crystal & case & method & remark & bond length averaged over the stretching bonds [Å] & axial component of the bond's Cartesian interatomic force constant [eV/Å²] & contribution of the assigned motion to the band [%] \\
\hline
amorphous SiO$_2$ with 4.1 OH/nm² & band of the C-C stretch of CH3 bonded to C (mixed with the C-C stretch of CH2 bonded to C and Si; one mode per cell) at the reacting site after the step O-H* + Si(nPr)(OMe)3 → O-Si(nPr)(OMe)2* + MeOH, 1.5 nm² surface cell & r2SCAN+rVV10 & one small patch, and a learned potential made the glass; the product may have lower forms & 1.523 & 18.5 & 66 \\